Relaxed structures from a DFT study of Au on Si's site next to Ga on Si's site in Si (Fd-3m)

They can include metastable forms and reference structures, such as a clean host or a free molecule. Learned potentials proposed many of the starting structures, and made any amorphous part.

A periodic cell (AuGaSi254, charge +1, net moment 1 μB), relaxed in HSE06:
256
Lattice="-10.8781 10.8781 10.8781 10.8781 -10.8781 10.8781 10.8781 10.8781 -10.8781" pbc="T T T"
Si 9.532 9.527 -9.511
Si 10.879 8.161 -8.143
Si 9.514 6.795 -6.795
Si 9.513 12.234 -6.797
Si 12.209 9.49 -6.708
Si 13.584 8.118 -5.411
Si 8.152 8.156 -5.44
Si 10.837 10.865 -5.411
Si 8.155 13.595 -5.44
Si 6.794 6.799 -4.083
Si 12.228 6.77 -4.054
Si 9.489 9.509 -4.054
Si 6.794 12.238 -4.078
Si 4.078 14.957 -4.079
Si 8.162 5.442 -2.729
Si 13.598 5.422 -2.706
Si 5.439 8.17 -2.731
Si 10.873 8.154 -2.713
Si 2.718 10.88 -2.72
Si 8.141 10.879 -2.706
Si 5.436 13.598 -2.719
Si 6.801 4.082 -1.376
Si 12.238 4.068 -1.352
Si 17.674 4.08 -1.361
Si 4.072 6.817 -1.381
Si 9.514 6.795 -1.355
Si 6.787 9.519 -1.352
Si 4.076 12.239 -1.359
Si 1.357 14.962 -1.358
Si 6.798 14.955 -1.361
Si 14.949 6.786 -1.345
Si 12.224 9.505 -1.337
Si 9.504 12.23 -1.344
Si 0.009 0.014 0.003
Si 2.719 2.748 -0.043
Si 8.189 2.734 -0.036
Si 13.599 2.712 0.004
Si 10.883 5.44 -0.001
Si 16.319 5.432 0.008
Si 5.453 5.469 -0.035
Si 2.718 8.159 -0.002
Si 8.159 8.163 -0.001
Si 13.597 8.153 0.013
Si 5.431 10.88 0.004
Si 10.872 10.878 0.013
Si 2.716 13.599 -0.002
Si 8.151 13.6 0.009
Si 0.005 16.327 0.005
Si 6.839 1.348 1.299
Si 1.344 1.451 1.33
Si 4.068 4.119 1.3
Si 12.238 1.356 1.36
Si 17.676 1.359 1.357
Si 9.525 4.08 1.356
Si 14.955 4.075 1.364
Si 1.358 6.797 1.356
Si 6.799 6.805 1.356
Si 12.237 6.794 1.367
Si -1.36 9.518 1.361
Si 4.075 9.519 1.36
Si 9.513 9.517 1.368
Si 1.357 12.24 1.357
Si 6.793 12.235 1.364
Si -1.355 14.964 1.362
Si 4.078 14.957 1.358
Si 1.368 17.691 1.367
Ga 2.618 -0.102 2.634
Si 5.516 2.794 2.573
Si 10.876 -2.716 2.719
Si 16.317 -2.719 2.719
Si 8.16 0.011 2.715
Si 13.598 -0.002 2.717
Si 19.035 0 2.718
Si -0.028 2.735 2.716
Si 10.881 2.72 2.718
Si 16.318 2.717 2.719
Si 2.73 5.44 2.715
Si 13.597 5.435 2.724
Si 8.17 5.451 2.708
Si 0.003 8.157 2.718
Si 5.439 8.161 2.718
Si 10.879 8.16 2.721
Si -2.717 10.877 2.722
Si 2.717 10.878 2.717
Si 8.154 10.878 2.724
Si 0 13.598 2.719
Si 5.436 13.599 2.719
Si -2.721 16.316 2.72
Si 2.719 16.316 2.718
Si 9.507 -4.069 4.073
Si 14.957 -4.077 4.078
Si 12.236 -1.356 4.076
Si 17.675 -1.359 4.078
Si 6.774 -1.344 4.055
Si 9.521 1.361 4.077
Si 14.956 1.36 4.077
Au 4.182 1.466 4.096
Si 1.375 4.055 4.055
Si 6.804 4.084 4.063
Si 12.236 4.078 4.083
Si 17.674 4.078 4.079
Si -1.35 6.788 4.073
Si 4.08 6.802 4.077
Si 9.522 6.802 4.083
Si 14.955 6.797 4.081
Si -4.074 9.513 4.078
Si 1.363 9.517 4.076
Si 6.798 9.517 4.083
Si -1.357 12.238 4.078
Si 4.079 12.237 4.077
Si 9.516 12.236 4.081
Si -4.08 14.957 4.079
Si 1.36 14.956 4.078
Si 6.797 14.955 4.079
Si 4.075 17.672 4.081
Si 10.868 -5.43 5.439
Si 8.145 -2.705 5.448
Si 13.597 -2.713 5.432
Si 10.879 0.003 5.438
Si 16.317 0.003 5.435
Si 8.153 2.718 5.427
Si 13.596 2.719 5.44
Si 0.013 5.426 5.448
Si 5.437 5.433 5.427
Si 10.875 5.438 5.441
Si 16.315 5.436 5.438
Si -2.711 8.149 5.439
Si 2.722 8.16 5.438
Si 8.157 8.156 5.441
Si 13.595 8.155 5.439
Si -5.438 10.874 5.438
Si 0.007 10.878 5.432
Si 5.438 10.877 5.44
Si 10.874 10.876 5.439
Si -2.72 13.596 5.435
Si 2.723 13.598 5.435
Si 8.155 13.596 5.438
Si -0.003 16.312 5.438
Si 5.436 16.314 5.438
Si 5.428 -0.066 5.531
Si 2.651 2.709 5.534
Si 6.791 -4.079 6.797
Si 12.233 -4.067 6.787
Si 4.036 -1.4 6.844
Si 9.515 -1.352 6.796
Si 14.954 -1.352 6.792
Si 1.317 1.317 6.845
Si 6.788 1.375 6.803
Si 12.236 1.362 6.801
Si -1.36 4.072 6.797
Si 4.094 4.069 6.803
Si 9.511 4.078 6.797
Si -4.077 6.793 6.794
Si 1.367 6.796 6.796
Si 6.797 6.791 6.797
Si 12.235 6.799 6.802
Si -1.348 9.514 6.786
Si 4.081 9.517 6.801
Si 9.518 9.516 6.802
Si -4.077 12.236 6.792
Si 1.367 12.235 6.792
Si 6.798 12.237 6.8
Si -1.36 14.953 6.795
Si 4.08 14.954 6.8
Si 13.596 -5.424 8.139
Si -2.705 10.877 8.139
Si -5.438 13.599 8.147
Si 0.011 13.598 8.147
Si 8.157 -5.438 8.158
Si 5.445 -2.738 8.185
Si 10.875 -2.717 8.157
Si 2.708 -0.01 8.198
Si 8.156 -0.006 8.163
Si -0.021 2.727 8.186
Si 5.437 2.718 8.181
Si 10.875 2.723 8.158
Si -2.72 5.438 8.158
Si 2.713 5.437 8.164
Si 8.159 5.44 8.161
Si 13.595 5.439 8.158
Si -5.437 8.155 8.151
Si 0.002 8.156 8.157
Si 5.442 8.156 8.158
Si 10.882 8.163 8.166
Si 2.721 10.877 8.158
Si 8.158 10.876 8.158
Si 5.439 13.595 8.159
Si 9.517 -9.514 9.515
Si 12.231 -6.777 9.489
Si 9.514 -4.075 9.516
Si 6.795 -1.357 9.526
Si 12.235 -1.358 9.517
Si 4.077 1.358 9.536
Si 9.515 1.367 9.519
Si 1.361 4.076 9.526
Si 6.803 4.084 9.528
Si -6.795 6.798 9.515
Si -1.356 6.795 9.516
Si 4.086 6.796 9.519
Si 9.521 6.802 9.521
Si -9.511 9.527 9.525
Si -4.057 9.512 9.489
Si 1.362 9.516 9.517
Si 6.803 9.516 9.52
Si -6.798 12.239 9.503
Si -1.342 12.231 9.497
Si 4.08 12.235 9.519
Si -5.411 10.878 10.834
Si 8.156 -8.158 10.876
Si 10.876 -5.438 10.874
Si 8.159 -2.72 10.882
Si 5.44 0 10.89
Si 10.875 -0.001 10.876
Si 2.719 2.721 10.89
Si 8.161 2.723 10.885
Si -5.439 5.438 10.876
Si -0.001 5.44 10.882
Si 5.442 5.442 10.884
Si -8.146 8.168 10.881
Si -2.719 8.157 10.874
Si 2.718 8.156 10.877
Si 8.168 8.164 10.883
Si 0.001 10.877 10.876
Si 5.44 10.875 10.876
Si 9.5 -6.781 12.234
Si 6.791 -4.073 12.239
Si 4.077 -1.36 12.245
Si 1.359 1.358 12.245
Si 6.802 1.362 12.243
Si -1.354 4.072 12.24
Si 4.081 4.083 12.243
Si -4.062 6.781 12.234
Si 1.359 6.8 12.239
Si 6.804 6.804 12.24
Si -6.708 9.503 12.207
Si -1.362 9.517 12.234
Si 4.081 9.516 12.235
Si 8.148 -5.432 13.599
Si 5.435 -2.719 13.603
Si 2.718 -0.001 13.602
Si 0 2.716 13.603
Si 5.438 2.719 13.6
Si -2.713 5.429 13.599
Si 2.718 5.442 13.6
Si -5.424 8.131 13.593
Si 1.359 -1.36 14.961
Si 4.079 1.36 14.958
Si 1.354 4.085 14.957
Si 2.715 2.722 16.316
Si 5.437 5.439 16.313
Si 4.079 -1.363 17.673
Si 1.356 1.36 17.673
Si -1.366 4.082 17.672
Si 4.077 4.082 17.67
Si 2.719 0 19.029
Si -0.004 2.722 19.029

A periodic cell (AuGaSi254, charge +1, net moment 1 μB), relaxed in HSE06:
256
Lattice="-10.8781 10.8781 10.8781 10.8781 -10.8781 10.8781 10.8781 10.8781 -10.8781" pbc="T T T"
Si 9.527 9.528 -9.51
Si 10.878 8.166 -8.144
Si 9.513 6.798 -6.795
Si 14.955 6.798 -6.8
Si 9.506 12.237 -6.796
Si 12.204 9.501 -6.709
Si 13.586 8.128 -5.419
Si 8.149 8.156 -5.438
Si 5.438 10.878 -5.439
Si 10.831 10.871 -5.407
Si 8.149 13.598 -5.438
Si 14.958 4.078 -4.08
Si 6.792 6.796 -4.08
Si 12.231 6.778 -4.058
Si 4.077 9.519 -4.078
Si 9.486 9.51 -4.054
Si 6.792 12.238 -4.076
Si 4.078 14.958 -4.079
Si 8.161 5.442 -2.726
Si 13.599 5.428 -2.71
Si 5.438 8.158 -2.718
Si 10.872 8.156 -2.715
Si 2.72 10.877 -2.716
Si 8.137 10.878 -2.703
Si 5.434 13.597 -2.718
Si 2.719 16.317 -2.72
Si 6.802 4.078 -1.37
Si 12.24 4.072 -1.354
Si 4.073 6.798 -1.362
Si 9.515 6.795 -1.355
Si 14.949 6.804 -1.362
Si 1.358 9.518 -1.359
Si 4.076 12.238 -1.357
Si 1.36 14.964 -1.355
Si 6.795 14.955 -1.359
Si 6.785 9.516 -1.348
Si 12.227 9.51 -1.345
Si 9.491 12.231 -1.333
Si 0.007 0.013 0.008
Si 2.72 2.741 -0.035
Si 8.201 2.732 -0.042
Si 13.601 2.715 0.001
Si 19.032 2.722 -0.003
Si 5.452 5.442 -0.007
Si 10.884 5.441 -0.001
Si 2.718 8.154 0.003
Si 8.158 8.16 0.002
Si 5.43 10.878 0.007
Si 10.872 10.878 0.01
Si 2.717 13.599 0.001
Si 8.143 13.6 0.016
Si 0.005 16.329 0.006
Si 5.437 16.316 -0.001
Si 6.864 1.332 1.286
Si 1.337 1.454 1.338
Si 4.07 4.075 1.345
Si 14.96 -1.36 1.359
Si 12.242 1.358 1.359
Si 17.674 1.36 1.356
Si 9.528 4.079 1.357
Si 14.956 4.082 1.357
Si 1.36 6.79 1.361
Si 6.798 6.8 1.362
Si 12.238 6.797 1.364
Si -1.359 9.518 1.359
Si 4.074 9.516 1.363
Si 9.514 9.516 1.367
Si 1.356 12.24 1.357
Si 6.789 12.235 1.37
Si -1.356 14.964 1.361
Si 4.077 14.958 1.36
Si 1.367 17.694 1.368
Ga 2.628 -0.102 2.629
Si 5.554 2.73 2.6
Si 10.885 -2.719 2.719
Si 16.317 -2.72 2.719
Si 8.184 0.003 2.707
Si 13.6 0 2.718
Si 19.031 0.001 2.719
Si -0.035 2.741 2.721
Si 10.887 2.722 2.718
Si 16.316 2.721 2.716
Si 2.727 5.429 2.727
Si 8.169 5.444 2.71
Si 13.599 5.439 2.721
Si 0.002 8.154 2.719
Si 5.438 8.158 2.721
Si 10.878 8.158 2.721
Si -2.717 10.877 2.721
Si 2.716 10.878 2.717
Si 8.155 10.877 2.724
Si 0 13.599 2.718
Si 5.434 13.6 2.723
Si -2.721 16.317 2.719
Si 2.718 16.319 2.718
Si 6.799 -1.356 4.039
Si 9.515 -4.074 4.072
Si 14.958 -4.078 4.078
Si 12.241 -1.357 4.077
Si 17.673 -1.36 4.079
Si 9.53 1.361 4.077
Si 14.957 1.361 4.078
Au 4.122 1.503 4.122
Si 1.345 4.074 4.071
Si 6.807 4.075 4.073
Si 12.241 4.081 4.083
Si 17.671 4.081 4.077
Si -1.362 6.798 4.074
Si 4.079 6.798 4.08
Si 9.521 6.799 4.084
Si -4.079 9.519 4.078
Si 1.362 9.516 4.075
Si 6.798 9.516 4.083
Si 12.236 9.518 4.082
Si -1.358 12.238 4.077
Si 4.078 12.237 4.079
Si 9.516 12.236 4.082
Si -4.079 14.958 4.079
Si 1.359 14.958 4.078
Si 6.798 14.956 4.08
Si 10.874 -5.433 5.44
Si 8.157 -2.711 5.444
Si 13.6 -2.715 5.435
Si 10.886 0.003 5.439
Si 8.172 2.723 5.431
Si 13.598 2.719 5.44
Si 5.429 5.425 5.43
Si 10.881 5.441 5.442
Si 16.314 5.438 5.438
Si -2.719 8.157 5.439
Si 2.72 8.158 5.439
Si 8.156 8.153 5.442
Si -5.44 10.878 5.438
Si 0.007 10.878 5.431
Si 5.438 10.877 5.439
Si 10.874 10.876 5.44
Si -2.719 13.597 5.435
Si 2.722 13.6 5.434
Si 8.156 13.597 5.439
Si -0.002 16.316 5.438
Si 5.436 16.317 5.437
Si 5.472 -0.043 5.475
Si -0.007 5.441 5.452
Si 2.601 2.728 5.555
Si 9.513 -6.795 6.795
Si 6.791 -4.073 6.792
Si 12.235 -4.069 6.79
Si 4.038 -1.357 6.801
Si 9.519 -1.352 6.795
Si 6.794 1.388 6.795
Si 12.24 1.362 6.803
Si -1.371 4.077 6.802
Si 4.072 4.074 6.808
Si 9.522 4.083 6.802
Si -4.081 6.796 6.793
Si 1.361 6.8 6.799
Si 6.794 6.786 6.795
Si 12.238 6.803 6.804
Si -1.349 9.516 6.786
Si 4.082 9.516 6.799
Si 9.517 9.515 6.803
Si -4.077 12.238 6.793
Si 1.369 12.235 6.79
Si 6.798 12.237 6.799
Si -1.36 14.955 6.796
Si 1.285 1.331 6.865
Si 13.596 -5.428 8.144
Si -2.704 10.878 8.138
Si 0.016 13.6 8.143
Si 10.874 -8.156 8.154
Si 8.156 -5.434 8.157
Si 5.443 -2.712 8.159
Si 10.877 -2.717 8.158
Si 2.706 0.002 8.185
Si 8.156 -0.003 8.157
Si -0.042 2.732 8.202
Si 5.43 2.723 8.173
Si 10.881 2.724 8.161
Si -2.726 5.441 8.161
Si 2.709 5.444 8.17
Si 8.16 5.44 8.161
Si -5.439 8.156 8.15
Si 0.001 8.16 8.158
Si 5.441 8.153 8.156
Si 10.882 8.164 8.167
Si 2.723 10.877 8.156
Si 8.158 10.876 8.159
Si -5.439 13.598 8.15
Si 5.438 13.597 8.157
Si 9.516 -9.514 9.517
Si 6.794 -6.795 9.514
Si 12.233 -6.78 9.496
Si 9.515 -4.075 9.516
Si 6.794 -1.352 9.52
Si 4.076 1.361 9.531
Si 9.515 1.368 9.516
Si 1.356 4.079 9.529
Si 6.801 4.083 9.523
Si -6.796 6.798 9.514
Si -1.356 6.795 9.515
Si 4.083 6.799 9.522
Si 9.521 6.803 9.521
Si -9.511 9.528 9.528
Si -4.055 9.51 9.486
Si 1.366 9.516 9.515
Si 6.802 9.515 9.518
Si -6.797 12.237 9.506
Si -1.334 12.231 9.492
Si 4.081 12.236 9.517
Si -5.408 10.871 10.831
Si 5.439 -5.434 10.875
Si 10.875 -5.439 10.876
Si 2.718 -2.72 10.886
Si 8.158 -2.717 10.878
Si 5.438 0.003 10.886
Si 10.874 -0.001 10.875
Si 2.717 2.722 10.888
Si 8.16 2.724 10.882
Si -0.002 5.441 10.885
Si 5.441 5.441 10.882
Si -8.144 8.166 10.879
Si -2.715 8.156 10.873
Si 2.72 8.158 10.879
Si 8.166 8.164 10.883
Si 0.009 10.878 10.872
Si 5.439 10.876 10.874
Si 9.495 -6.78 12.234
Si 6.789 -4.069 12.236
Si 4.077 -1.357 12.242
Si 1.358 1.358 12.243
Si 6.802 1.362 12.241
Si -1.355 4.072 12.241
Si 4.082 4.081 12.241
Si -4.059 6.778 12.232
Si 1.363 6.797 12.239
Si 6.803 6.803 12.239
Si -6.71 9.501 12.205
Si -1.346 9.51 12.228
Si 8.144 -5.428 13.597
Si 5.434 -2.715 13.601
Si 2.717 0 13.601
Si 0.001 2.715 13.602
Si 5.439 2.719 13.599
Si -2.711 5.428 13.6
Si 2.72 5.439 13.6
Si -5.42 8.129 13.587
Si 4.077 -4.078 14.959
Si 4.077 1.361 14.958
Si 1.356 4.083 14.956
Si 2.718 -2.72 16.318
Si 2.715 2.721 16.317
Si 5.437 5.438 16.315
Si 4.078 -1.36 17.674
Si 1.355 1.36 17.674
Si 4.077 4.081 17.672
Si 2.718 0.001 19.031

A periodic cell (AuGaSi254), relaxed in r2SCAN:
256
Lattice="-10.8885 10.8885 10.8885 10.8885 -10.8885 10.8885 10.8885 10.8885 -10.8885" pbc="T T T"
Si 9.536 9.535 -9.53
Si 10.9 8.177 -8.169
Si 8.172 10.891 -8.168
Si 9.544 6.824 -6.803
Si 6.808 9.534 -6.806
Si 6.81 14.96 -6.8
Si 10.889 5.446 -5.444
Si 5.445 5.457 -5.446
Si 8.165 8.172 -5.446
Si 5.454 10.889 -5.434
Si 5.448 16.3 -5.424
Si 14.973 4.082 -4.083
Si 6.807 6.813 -4.081
Si 12.25 6.804 -4.078
Si 4.087 9.531 -4.077
Si 9.526 9.529 -4.085
Si 6.823 12.246 -4.065
Si 4.086 14.948 -4.064
Si 8.164 5.444 -2.724
Si 13.608 5.439 -2.719
Si 5.449 8.171 -2.716
Si 10.879 8.168 -2.727
Si 2.723 10.887 -2.716
Si 8.191 10.886 -2.697
Si 5.452 13.596 -2.707
Si 2.724 16.293 -2.69
Si 6.8 4.08 -1.368
Si 12.245 4.071 -1.366
Si 4.084 6.805 -1.363
Si 9.528 6.801 -1.359
Si 1.358 9.528 -1.356
Si 6.815 9.526 -1.351
Si 12.241 9.524 -1.367
Si 14.951 6.807 -1.343
Si 4.086 12.241 -1.35
Si 1.361 14.948 -1.338
Si 16.334 0.002 -0.001
Si 2.72 2.724 -0.007
Si 8.151 2.707 -0.008
Si 13.611 2.716 -0.004
Si 5.444 5.444 -0.004
Si 10.867 5.411 -0.004
Si 16.323 5.447 0.009
Si 13.532 8.137 0.007
Si 2.721 8.165 0
Si 8.182 8.169 0.008
Si -0.004 10.886 0.005
Si 5.451 10.885 0.008
Si 2.725 13.596 0.017
Si 0.011 16.339 0.003
Si 9.521 -1.358 1.357
Si 14.971 -1.355 1.361
Si 1.363 1.362 1.357
Si 6.793 1.352 1.358
Si 12.245 1.358 1.355
Si 17.699 1.361 1.357
Si 4.081 4.082 1.357
Si 9.508 4.059 1.358
Si 14.97 4.073 1.363
Si 1.357 6.802 1.357
Si 6.809 6.802 1.36
Si 12.214 6.758 1.365
Si 4.085 9.525 1.361
Si 9.552 9.52 1.385
Si 1.359 12.242 1.37
Si 6.813 12.247 1.368
Si -1.346 14.987 1.363
Si 4.087 14.972 1.363
Si 1.37 17.699 1.361
Si 5.444 -2.724 2.723
Si 10.882 -2.714 2.724
Si 16.334 -2.711 2.722
Si 2.72 -0.003 2.72
Si 8.16 -0.002 2.721
Si 13.609 0.001 2.724
Si 0.001 2.722 2.72
Si 5.426 2.707 2.719
Si 10.884 2.713 2.72
Si 16.337 2.716 2.722
Si -2.725 5.44 2.724
Si 2.72 5.444 2.718
Si 8.131 5.402 2.72
Si 13.607 5.426 2.725
Si 10.826 8.067 2.738
Si -0.004 8.163 2.72
Si 5.448 8.167 2.718
Si 2.724 10.885 2.724
Si 8.177 10.885 2.724
Si 0 13.612 2.725
Si 5.45 13.613 2.724
Si 2.726 16.333 2.723
Si -2.697 16.364 2.717
Si 4.087 -4.086 4.087
Si 9.521 -4.073 4.088
Si 14.972 -4.068 4.086
Si 1.367 -1.36 4.087
Si 6.8 -1.361 4.086
Si 12.246 -1.357 4.086
Si -1.355 1.36 4.084
Si 4.073 1.353 4.085
Si 9.524 1.355 4.082
Si 14.978 1.358 4.088
Si 1.36 4.084 4.081
Si 6.78 4.058 4.084
Si 12.246 4.069 4.087
Si 9.476 6.741 4.095
Si -1.366 6.804 4.083
Si 4.082 6.81 4.074
Si 14.967 6.759 4.117
Si 12.198 9.328 4.123
Si -4.077 9.525 4.092
Si 1.357 9.528 4.078
Si 6.811 9.525 4.083
Si -1.365 12.249 4.079
Si 4.086 12.251 4.081
Si -4.05 15.02 4.085
Si 1.363 14.973 4.084
Si 10.884 -5.43 5.449
Si 2.724 -2.725 5.448
Si 0.004 0 5.447
Si 5.439 -0.002 5.448
Si 10.884 -0.001 5.449
Si -2.714 2.716 5.449
Si 2.719 2.724 5.444
Si 8.161 2.712 5.443
Si 13.612 2.713 5.449
Si 0 5.445 5.444
Si 5.441 5.449 5.434
Si 2.724 8.175 5.434
Si 8.161 8.155 5.446
Si 10.905 10.831 5.426
Si -0.003 10.888 5.44
Si 5.451 10.893 5.439
Si -2.729 13.613 5.435
Si 2.724 13.611 5.443
Si 5.449 -5.444 5.45
Si 8.157 -2.718 5.454
Si 13.609 -2.714 5.45
Si 10.879 5.418 5.453
Si 13.592 8.073 5.499
Si -2.717 8.168 5.453
Si 9.529 -6.804 6.803
Si 14.972 -6.799 6.797
Si 6.796 -4.076 6.821
Si 12.244 -4.073 6.811
Si 4.08 -1.362 6.813
Si 9.521 -1.358 6.811
Si 1.365 1.361 6.81
Si 6.803 1.359 6.804
Si 12.25 1.355 6.808
Si -1.359 4.082 6.81
Si 4.081 4.098 6.791
Si 9.521 4.066 6.812
Si -4.085 6.801 6.804
Si 1.358 6.822 6.791
Si 6.799 6.804 6.805
Si -1.36 9.529 6.807
Si 4.085 9.535 6.797
Si 9.523 9.516 6.809
Si 1.36 12.248 6.799
Si -4.119 12.252 6.769
Si 6.816 12.251 6.8
Si -1.365 14.971 6.803
Si 12.237 6.744 6.853
Si 5.45 2.746 8.143
Si 2.727 5.472 8.145
Si -5.454 8.17 8.148
Si -2.746 10.886 8.141
Si 8.164 -5.444 8.169
Si 13.606 -5.441 8.162
Si 5.431 -2.715 8.191
Si 10.879 -2.718 8.175
Si 2.727 0.004 8.175
Si 8.158 0 8.175
Si 0.009 2.723 8.175
Si 10.89 2.713 8.171
Si -2.721 5.444 8.169
Si 8.169 5.447 8.163
Si 0.002 8.172 8.168
Si 5.445 8.178 8.159
Si 10.887 8.155 8.171
Si 2.723 10.891 8.161
Si 8.167 10.886 8.165
Si -5.454 13.609 8.156
Si -0.005 13.604 8.158
Si 5.45 13.611 8.163
Si 6.801 -6.8 9.531
Si 12.245 -6.808 9.517
Si 9.512 -4.076 9.536
Si 6.784 -1.338 9.549
Si 4.098 1.396 9.499
Si 9.529 1.359 9.529
Si -4.076 4.08 9.533
Si 1.36 4.127 9.499
Si 6.81 4.093 9.523
Si -6.805 6.803 9.522
Si -1.364 6.812 9.526
Si 4.083 6.826 9.517
Si 9.527 6.805 9.533
Si -4.094 9.526 9.516
Si 1.361 9.534 9.525
Si 6.806 9.532 9.527
Si -6.812 12.247 9.519
Si -1.379 12.246 9.51
Si 4.087 12.249 9.522
Si -1.325 1.362 9.565
Si 2.762 2.797 10.837
Si 8.17 -8.166 10.882
Si 10.883 -5.445 10.883
Si 8.142 -2.715 10.902
Si 0.068 -0.003 10.945
Si 5.439 0.079 10.895
Si -2.711 2.72 10.899
Si 8.19 2.747 10.882
Si -5.441 5.445 10.888
Si 0.002 5.456 10.889
Si 5.462 5.481 10.871
Si -8.163 8.167 10.884
Si -2.728 8.17 10.883
Si 2.722 8.177 10.887
Si 8.174 8.178 10.887
Si -5.452 10.885 10.881
Si -0.011 10.889 10.878
Si 9.527 -6.807 12.248
Ga 4.125 -1.415 12.206
Si 6.835 1.397 12.235
Si 1.457 1.472 12.22
Si -1.352 4.088 12.25
Si 4.103 4.139 12.231
Si -4.081 6.805 12.248
Si 1.359 6.821 12.249
Si 6.816 6.827 12.249
Si -6.805 9.525 12.247
Si 6.786 -4.081 12.27
Si 9.521 -1.362 12.252
Si 8.159 0.004 13.606
Si 0.027 2.727 13.616
Si 5.504 2.804 13.572
Si -2.717 5.446 13.615
Si 2.726 5.466 13.607
Si 5.437 -2.75 13.69
Au 2.571 0.01 13.774
Si 4.121 1.482 14.872
Si -1.33 1.339 14.968
Si -4.074 4.08 14.976
Si 1.362 4.112 14.972
Si 5.389 0 16.264
Si -2.701 2.713 16.323
Si 2.72 2.729 16.306
Si 4.059 -1.367 17.665
Si 1.366 1.339 17.659
Si 2.72 -0.004 19.042
Si 0.01 2.712 19.031
Si 1.362 -1.363 20.409
Si -1.356 1.362 20.404
Si 0.005 0.004 21.77
